DFT results

H at an interstitial site in low-density amorphous InGaZnO4, ρ = 5.24 g cm⁻³, charge +1, as a hydroxyl whose O is bonded to Zn at 2.12 Å, In at 2.29 Å, In at 2.60 Å, with the next O 1.92 Å from H; DFT-r2SCAN (remark: a learned potential made the glass; this method's wavenumbers just missed their lab check); harmonic ν(O-H): 3356 cm^-1; O–H bond length: 0.986 angstrom; Q_B(H): 0.60 e